First-principles data

With DFT (r2SCAN), we obtain for BiTeF (space group P63mc) (-2% biaxial strain in the (0001) plane) a strain normal to the (0001) plane of 2.514 %.